Calculated properties

We ran r²SCAN on NaS4Sc3 (space group R-3m) and found that its magnetization M is 0.00 μB per atom.

When Co4FeNi (space group P-6) is calculated with r²SCAN, the ρ is 8.98 g/cm³, the decomposition energy (negative if stable) is 119 meV per atom, the E_coh is 4.65 eV atom⁻¹ and the N(EF) is 0.99 per eV per atom.